First-principles data

Compound & Space group & System & Method & q$_{Bader}$(V) at the transition state [e] & Magnetic moment of V at the transition state [Bohr magnetons] & Relaxation volume ΔV$_{rel}$ at the transition state [Å³] & Minimum V-N distance at the transition state [angstrom] & Minimum V-Nb distance at the transition state [angstrom] \\
\hline
Nb$_2$N & P$\bar{3}$1m, trigonal & vacancy-mediated migration of vanadium, substitutional on the Nb site, paired with V_Nb & r²SCAN & 0.85 & 0 & -5.6 & 2.04 & 2.55 \\